- alpha-quartz silicon dioxide (No. 154), Hf_Si–H_i, charge 0, spin 1/2, about C1 symmetry, nucleus: O with 1 Si at 1.60 Å and 1 Hf at 1.93 Å, 2.43 Å from the atom with the most spin: DFT-HSE06 (remark: this charge is never the stable one) principal ¹⁷O hyperfine value (smallest in size) -2.50 MHz, principal ¹⁷O hyperfine value (middle in size) -2.69 MHz, principal ¹⁷O hyperfine value (largest in size) -23.5 MHz, core-polarization part of the isotropic ¹⁷O hyperfine coupling 5.47 MHz
- a-Al2O3 (7.2 OH/nm²), reaction Ta(NMe2)5 → Ta(NMe2)4* + NMe2* (Ta(NMe2)5 = pentakis(dimethylamido)tantalum), 1.11 nm² cell: ωB97M-V//r2SCAN+rVV10 (remark: not checked against measurements; one patch of a glass that a learned potential made; other bonds change too; the slab has a lower form) reaction energy (from the separated reactants to the adsorbed products, with the surface annealed) -2.14 eV
- B3-type AlN with cation-site occupancies of 33.3% Ca and 16.7% Ta, stress-free, one quasi-random Al24Ca16Ta8N48 cell: DFT-r2SCAN (remark: not checked against measurements) energy relative to the wurtzite phase 67.9 meV per formula unit
- AlCl-covered Ru(0001), 1.02 nm² cell: optB88-vdW//rev-vdW-DF2 (remark: not checked against measurements) mean adsorption energy per adsorbate (negative if bound) (1.0 per nm²) -3.00 eV, mean adsorption energy per adsorbate (negative if bound) (7.9 per nm²) -3.34 eV, mean adsorption energy per adsorbate (negative if bound) (8.8 per nm²) -3.18 eV
- bare (001) face of TiSi2 in the C54 structure (Strukturbericht notation), reaction HfI4 → HfI3* + I*, 1.57 nm² cell: RPBE//r2SCAN+rVV10 (remark: not checked against measurements; other bonds change too; the slab has a lower form) reaction energy (from the separated reactants to the adsorbed products) -2.39 eV
- low-density a-InGaZnO4 (ρ = 5.24 g/cm³), Ga atom (bonded to 4 O at 1.81 to 1.90 Å) (the higher in coupling of 2 such), defect-free, quenched sample 4: DFT-r2SCAN (remark: such values missed their lab check; a learned potential made the glass; the sign means little, as η is near 1) quadrupole coupling C_Q of ⁷¹Ga 18.3 MHz, field-gradient asymmetry η 0.96
- bare Mo(110) slab, reaction [C6H5N]H* + Mo(NtBu)2(NMe2)2 → [C6H5N]Mo(NtBu)2(NMe2)* + HNMe2 (Mo(NtBu)2(NMe2)2 = bis(tert-butylimido)bis(dimethylamido)molybdenum) at a full inhibitor layer of aniline (bound by aniline → C6H6N* + ½ H2; 2.6 per nm²), 1.54 nm² cell: optB88-vdW//r2SCAN+rVV10 (remark: not checked against measurements) reaction energy (from the separated reactants to the adsorbed products) 0.17 eV, reaction energy (from the separated reactants to the separated products) -0.60 eV
- gaseous AlH2Ph⁻, doublet, anion of: dihydrido(phenyl)aluminium: ωB97X-D3(BJ) Hirshfeld charge on the Al atom -0.05 e, Hirshfeld charge on each lone H on the central Al -0.23 e, Hirshfeld charge on the phenyl ligand -0.48 e, Hirshfeld spin population on the Al atom 0.78, Hirshfeld spin population on each lone H on the central Al 0.04, Hirshfeld spin population on the phenyl ligand 0.14
- amorphous Si3N4 with 4.3 NH2 and 4.3 NH per nm², reaction [C4H10N]H* + Hf(NMe2)4 → [C4H10N]Hf(NMe2)3* + HNMe2 (Hf(NMe2)4 = tetrakis(dimethylamido)hafnium) at a full inhibitor layer of butylamine (bound by BuNH2 → C4H11N*; 1.7 per nm²), 1.16 nm² cell, gas at 10 Pa: transition-state theory on HSE06-D3(BJ)//r2SCAN+rVV10 (remark: not checked against measurements; an unconfirmed saddle; its edge-sharing tetrahedra may be unusually reactive; one patch of a glass that a learned potential made; other bonds change too; the slab has a lower form; with estimated vibrations) log10 of the net rate per site in s⁻¹, ignoring competing reactions (150 °C) -3.0, log10 of the net rate per site in s⁻¹, ignoring competing reactions (250 °C) -3.8, log10 of the net rate per site in s⁻¹, ignoring competing reactions (350 °C) -4.3
- Ag adatom on freestanding perfect graphene, biaxially stretched by 4%: HSE06+rVV10 on r2SCAN+rVV10 geometries (remark: not checked against measurements) barrier to pass through the sheet from where it lands 10.29 eV
- amorphous HfO2 with 6.7 OH per nm², reaction O-H* + HfCp2Cl2 → O-Hf(C5H5)Cl2* + CpH (HfCp2Cl2 = dichlorobis(cyclopentadienyl)hafnium) at a full inhibitor layer of acetylacetone (enol) (bound by Hacac + OH* → C5H7O2* + H2O; 3.3 per nm²), less one molecule per cell,, 1.19 nm² cell, gas at 10 Pa: transition-state theory on r2SCAN+rVV10 (remark: not checked against measurements; from a constrained structure, not a true saddle; one patch of a glass that a learned potential made; with estimated vibrations) log10 of the prefactor of the reaction from the adsorbed state in s⁻¹ (250 °C) 11.6, log10 of the rate constant of the reaction from the adsorbed state in s⁻¹ (250 °C) -13.0
- p(2×2)-reconstructed Si(100) (initially bare, buckled dimers) after an uptake of 10.2 Cl atoms nm⁻², one impact of a neutral 25 eV Ar atom, incident along the normal, aimed at a point 0.1 Å from the middle of the widest gap between the top atoms, on a line that passes 0.29 Å from Cl 1.1 Å below the top and 0.60 Å from Si 3.0 Å below the top, slab at 0 K, depths below the host's highest atom, negative above it: r2SCAN molecular dynamics (remark: one trajectory, not a mean) kinetic energy of the slab (at 60.1 fs) 16.59 eV, kinetic energy of the slab (at 91.1 fs) 11.72 eV, kinetic energy of the slab (at 164.9 fs) 8.05 eV, kinetic energy of the slab (at 200.9 fs) 7.25 eV, kinetic energy of the slab (at 236.9 fs) 8.46 eV, kinetic energy of the slab (at 308.9 fs) 7.04 eV
- TaN(001)/a-HfO2/TaN(001) (+4.8 O/nm²), model's 8 Ta atoms bonded to six N and one Ta in the electrode in a stack: PBEsol on r2SCAN geometries (remark: atoms' shifts narrowly missed their lab check; one small model of the interface; the stack has a lower, rebuilt form) mean initial-state Ta 4f binding-energy shift (relative to the mean line inside the electrode) -0.14 eV, lowest initial-state Ta 4f binding-energy shift (relative to the mean line inside the electrode) -0.33 eV, highest initial-state Ta 4f binding-energy shift (relative to the mean line inside the electrode) 0.12 eV
- cation-deficient wurtzite AlN with 2.08% of cation sites vacant to compensate O on 6.25% of anion sites, stress-free, Al47N45O3 cell, uniform polarization reversal through the layered hexagonal structure: DFT (LDA) spontaneous polarization (half the charge switched along c) 131.7 μC/cm²
- In-Ga-Zn oxide (amorphous, 1:1:2 metal atomic ratio), O atom (bonded to 1 Ga and 3 Zn; 3.28 Å from the defect) at an O vacancy holding one H (charge +1; as H on metal; the missing O was bonded to 1 In, 1 Ga and 2 Zn; nearest metals Zn at 1.9 Å, Ga at 1.9 Å, In at 2.2 Å, Zn at 2.4 Å and In at 3.4 Å): LAK on r2SCAN geometries (remark: such values missed their lab check; a learned potential made the glass) quadrupole coupling C_Q of ¹⁷O 2.09 MHz
- 4H-silicon carbide, Mo_Si defect, in its lowest form at each charge: DD-r2SCAN (remark: not checked against measurements) relaxation volume (charge 0) 7.6 Å³, slope of the formation energy with tensile biaxial strain in the (001) plane (charge 0) -238 meV/%, slope of the formation energy with tensile strain under uniaxial stress along [100] (charge 0) -95 meV/%
- monoclinic zirconium oxide (No. 14), Hg_Zr defect, net spin 1 μB at charge +1 and 0 μB at charge 0, in a metastable form at charge +1: DD-r2SCAN (remark: the host also self-traps holes; from an extrapolated curve; such barriers missed their lab check, and real ones can be far lower) classical capture barrier from the configuration-coordinate curves (hole capture at charge 0) 0.05 eV